Calculated properties

BaUO3 (space group No. 74) by r2SCAN+U -> ΔH_f -3.44 eV/atom; vs measured: BaUO3 (phase not stated): formation enthalpy = -1690 kJ/mol (298.15 K)
La2Zn6In (space group P-3m1) by DFT (r2SCAN) -> ΔH_f -0.37 eV/atom
Y3Rh9Si2Bi3 (space group P-62m) by DFT (r2SCAN) -> ΔH_f -0.74 eV/atom
RbNaTcCl6 (space group No. 163) by r2SCAN+rVV10 -> ΔH_f -1.60 eV/atom
TiNb2As (space group No. 82) by DFT (r2SCAN) -> ΔH_f -0.58 eV/atom
Pd4AuIn3 (space group No. 123) by DFT (r2SCAN) -> ΔH_f -0.51 eV/atom
La5Te6 (space group C2/m) by r2SCAN+rVV10 -> ΔH_f -1.85 eV/atom
Cs2CeBi2S6 (space group No. 12) by r2SCAN+rVV10 -> ΔH_f -1.24 eV/atom
TaZn (space group P4/mmm) by DFT (r2SCAN) -> ΔH_f -0.04 eV/atom
Nb6VRh (space group No. 200) by DFT (r2SCAN) -> ΔH_f -0.14 eV/atom
Ti3Ru2Au (space group No. 123) by DFT (r2SCAN) -> ΔH_f -0.64 eV/atom
CPO2NF2 (space group No. 82) by r2SCAN+rVV10 -> ΔH_f -1.69 eV/atom
YRh3Ge2 (space group No. 191) by DFT (r2SCAN) -> ΔH_f -0.86 eV/atom
Ba2RuPtGa6 (space group No. 166) by DFT (r2SCAN) -> ΔH_f -0.58 eV/atom
Sr3SbO6 (space group No. 148) by DFT (r2SCAN) -> ΔH_f -2.44 eV/atom
CaH4C4O6 (space group C2221) by DFT (r2SCAN) -> ΔH_f -1.23 eV/atom
RaSrPb2O6 (space group No. 26) by DFT (r2SCAN) -> ΔH_f -1.87 eV/atom
FrCeAuS3 (space group Cmcm) by r2SCAN+rVV10 -> ΔH_f -1.48 eV/atom
YMnInTe3 (space group No. 63) by r2SCAN+rVV10 -> ΔH_f -0.93 eV/atom
Ti4TaMo (space group C2/m) by DFT (r2SCAN) -> ΔH_f -0.02 eV/atom
Mg14VZn (space group No. 187) by DFT (r2SCAN) -> ΔH_f 0.04 eV/atom
Ce2PH2Cl (space group No. 164) by DFT (r2SCAN) -> ΔH_f -1.48 eV/atom
BaFe2Al3 (space group No. 63) by DFT (r2SCAN) -> ΔH_f -0.19 eV/atom
YNi2Ga5 (space group No. 71) by DFT (r2SCAN) -> ΔH_f -0.51 eV/atom
La2Zn5Ge (space group Cmcm) by DFT (r2SCAN) -> ΔH_f -0.54 eV/atom
RbPuIrO6 (space group No. 12) by DFT (r2SCAN) -> ΔH_f -1.85 eV/atom
Rb2K2PdO4 (space group C2/m) by DFT (r2SCAN) -> ΔH_f -1.12 eV/atom
Cs2NpV3F12 (space group No. 12) by r2SCAN+U -> ΔH_f -3.33 eV/atom
Rb2NaHoCl6 (space group No. 87) by r2SCAN+rVV10 -> ΔH_f -2.49 eV/atom
La7RuPt4 (space group Cm) by DFT (r2SCAN) -> ΔH_f -0.92 eV/atom
Sc4MgCo (space group F-43m) by DFT (r2SCAN) -> ΔH_f -0.07 eV/atom
Ac2MgNbO6 (space group No. 14) by DFT (r2SCAN) -> ΔH_f -3.33 eV/atom